DFT results

According to r2SCAN+rVV10, the ligand transfer Cl* + SiI(CH3)3 → I* + SiCl(CH3)3, which hands I to a top Ni atom (originally bonded to 5 Cl) on (10$\bar{1}$4) NiCl$_{2}$ surface (1.44 nm² cell) has a Bader charge on the reacting Ni atom in the transition state of 1.03 e, a Bader charge on the reacting Cl atom in the transition state of -0.62 e, a Bader charge on the reacting Si atom in the transition state of 2.73 e and a Bader charge on the reacting I atom in the transition state of -0.46 e.